Calculated properties

According to DFT-PBEsol, the (100) face of monoclinic InGa₂As₃ [C2, no. 5] (t_film = 18.4 Å) has an ionization potential of 4.8 eV.